- (0001)-oriented wurtzite Al0.67Sc0.33N between shorted (111)-oriented platinum electrodes, 8 cation planes thick, ordered alloy with zigzag chains of the rarer cation, fcc Pt strained to fit the film, abrupt single-domain model, with Nb in place of the metal of the electrode's first plane at its top interface, polarized toward the top interface, planes counted from the interface that the polarization points away from: r2SCAN+rVV10 (remark: not checked against measurements; an electrode reconstructed) layer-resolved out-of-plane cation–anion polar shift (cation layer 1) 0.43 Å, layer-resolved out-of-plane cation–anion polar shift (cation layer 2) 0.50 Å, layer-resolved out-of-plane cation–anion polar shift (cation layer 3) 0.50 Å, layer-resolved out-of-plane cation–anion polar shift (cation layer 4) 0.50 Å, layer-resolved out-of-plane cation–anion polar shift (cation layer 5) 0.50 Å, layer-resolved out-of-plane cation–anion polar shift (cation layer 6) 0.50 Å
- shorted VN/PbTiO3/VN ferroelectric capacitor (tetragonal P4mm film, all layers (001)-oriented), 16 cation planes thick, ending in TiO2 below and PbO above, rock-salt VN strained to fit the film, abrupt single-domain model, polarized toward the top interface, planes counted from the interface that the polarization points away from: r2SCAN+rVV10 (remark: not checked against measurements; the electrode is strained by up to 5.3%) layer-resolved out-of-plane cation–anion polar shift (cation layer 1) 0.36 Å, layer-resolved out-of-plane cation–anion polar shift (cation layer 2) 0.45 Å, layer-resolved out-of-plane cation–anion polar shift (cation layer 3) 0.34 Å, layer-resolved out-of-plane cation–anion polar shift (cation layer 4) 0.47 Å, layer-resolved out-of-plane cation–anion polar shift (cation layer 5) 0.34 Å, layer-resolved out-of-plane cation–anion polar shift (cation layer 6) 0.47 Å
- metal-ferroelectric-metal stack of (111)-oriented Pca2_1 Hf0.5Zr0.5O2 and Pt(111) electrodes at zero bias, 6 cation planes thick, ordered alloy, fcc Pt strained to fit the film, abrupt single-domain model, polarization counted from cubic fluorite, polarized from bottom to top, with one O vacancy just under cation plane 6 from the bottom (by its place in the cubic fluorite), on a site that is fourfold in the bulk, one per 45 Å², neutral cell, planes counted from the interface that the polarization points away from: r2SCAN+rVV10 (remark: not checked against measurements; an electrode reconstructed) layer-resolved out-of-plane cation–anion polar shift (cation layer 1) 0.10 Å, layer-resolved out-of-plane cation–anion polar shift (cation layer 2) 0.14 Å, layer-resolved out-of-plane cation–anion polar shift (cation layer 3) 0.14 Å, layer-resolved out-of-plane cation–anion polar shift (cation layer 4) 0.13 Å, layer-resolved out-of-plane cation–anion polar shift (cation layer 5) 0.12 Å, layer-resolved out-of-plane cation–anion polar shift (cation layer 6) 0.45 Å
- a shorted capacitor of wurtzite Al0.67Sc0.33N (0001) between Ti-ended TiN(111) electrodes, 8 cation planes thick, ordered alloy with zigzag chains of the rarer cation, rock-salt TiN strained to fit the film, abrupt single-domain model, polarized from bottom to top, with one added N atom in the layer of cation plane 5 from the bottom, one per 55 Å², neutral cell, planes counted from the interface that the polarization points away from: r2SCAN+rVV10 (remark: not checked against measurements; the electrode is strained by up to 5.6%) layer-resolved out-of-plane cation–anion polar shift (cation layer 1) 0.67 Å, layer-resolved out-of-plane cation–anion polar shift (cation layer 2) 0.57 Å, layer-resolved out-of-plane cation–anion polar shift (cation layer 3) 0.58 Å, layer-resolved out-of-plane cation–anion polar shift (cation layer 4) 0.59 Å, layer-resolved out-of-plane cation–anion polar shift (cation layer 5) 0.53 Å, layer-resolved out-of-plane cation–anion polar shift (cation layer 6) 0.47 Å
- zero-bias MIM junction of FE HfO2(001) (Pca2_1) with Mo(110) on both sides, 8 cation planes thick, bcc Mo strained to fit the film, abrupt single-domain model, polarization counted from cubic fluorite, with 1/2 O added and 1/2 H added for each outermost cation at its top interface, polarized away from the top interface, planes counted from the interface that the polarization points away from: r2SCAN+rVV10 (remark: not checked against measurements) layer-resolved out-of-plane cation–anion polar shift (cation layer 1) 0.29 Å, layer-resolved out-of-plane cation–anion polar shift (cation layer 2) 0.29 Å, layer-resolved out-of-plane cation–anion polar shift (cation layer 3) 0.30 Å, layer-resolved out-of-plane cation–anion polar shift (cation layer 4) 0.30 Å, layer-resolved out-of-plane cation–anion polar shift (cation layer 5) 0.30 Å, layer-resolved out-of-plane cation–anion polar shift (cation layer 6) 0.31 Å
- a shorted capacitor of tetragonal (P4mm) KNbO3 (001) between V(001) electrodes, 17 cation planes thick, ending in KO, bcc V strained to fit the film, started as one domain, polarity named as it started, planes counted from the interface that the polarization points away from: r2SCAN+rVV10 (remark: not checked against measurements; the electrode is strained by up to 5.8%; the film split into two opposed domains, so its polarization and field are only means) layer-resolved out-of-plane cation–anion polar shift (cation layer 1) 0.42 Å, layer-resolved out-of-plane cation–anion polar shift (cation layer 2) 0.17 Å, layer-resolved out-of-plane cation–anion polar shift (cation layer 3) 0.12 Å, layer-resolved out-of-plane cation–anion polar shift (cation layer 4) 0.16 Å, layer-resolved out-of-plane cation–anion polar shift (cation layer 5) 0.09 Å, layer-resolved out-of-plane cation–anion polar shift (cation layer 6) 0.13 Å
- a shorted capacitor of polar (Pca21) Hf0.5Zr0.5O2 (111) between Ir(111) electrodes, 6 cation planes thick, ordered alloy, fcc Ir strained to fit the film, abrupt single-domain model, polarization counted from cubic fluorite, with 1/2 H added for each outermost cation at its top interface, polarized toward the top interface, planes counted from the interface that the polarization points away from: r2SCAN+rVV10 (remark: not checked against measurements) layer-resolved out-of-plane cation–anion polar shift (cation layer 1) 0.12 Å, layer-resolved out-of-plane cation–anion polar shift (cation layer 2) 0.18 Å, layer-resolved out-of-plane cation–anion polar shift (cation layer 3) 0.17 Å, layer-resolved out-of-plane cation–anion polar shift (cation layer 4) 0.17 Å, layer-resolved out-of-plane cation–anion polar shift (cation layer 5) 0.17 Å, layer-resolved out-of-plane cation–anion polar shift (cation layer 6) 0.22 Å